DFT results

Formula  Space group  Functional  Result
Cs2CdSnF6  P4/mmm  r2SCAN shifted to the HSE06 gap  n(E ⊥ c) at 589 nm 1.79; index of refraction for c-polarized light (589 nm) 1.77
Cr₂MnF₈  I4̄2m  r2SCAN+U shifted to the HSE06 gap  n(E ⊥ c) at 589 nm 1.66; index of refraction for c-polarized light (589 nm) 1.65
SnWP₂O₈  C2/m  r2SCAN+U shifted to the HSE06 gap  refractive index n along [010] at λ = 589 nm 1.98; n(589 nm) at 34° from the a axis 2.04; n (λ = 589 nm, E at 36° to c) 2.10
Co₂CaKCl₈  P1̄  r2SCAN+U+rVV10 shifted to the HSE06 gap  RI at 589 nm (vibration direction 20° from b) 1.39; n (λ = 589 nm, E nearly ⊥ ab) 1.55; n(589 nm) at 12° from the a axis 1.76
UYLi₂F₈  I4̄  r2SCAN+U shifted to the HSE06 gap  n(E ⊥ c) at 589 nm 1.56; index of refraction for c-polarized light (589 nm) 1.58
FeZnO₃  P1̄  r2SCAN+U shifted to the HSE06 gap  n (λ = 589 nm, E at 55° to c) 2.91; RI at 589 nm (vibration direction 37° from b) 3.83; n(589 nm) at 34° from the a axis 4.30
C11H12N2O9  P-1  r2SCAN+rVV10 shifted to the HSE06 gap  principal refractive index at 589 nm (axis close to the bc-plane normal) 1.50; n (λ = 589 nm, E at 25° to c) 1.91; RI at 589 nm (vibration direction 14° from b) 2.00
V₅TlS₈  Cm  r2SCAN shifted to the HSE06 gap  refractive index n along [010] at λ = 589 nm 3.07; n (λ = 589 nm, E at 23° to c) 3.32; n(589 nm) at 38° from the a axis 3.73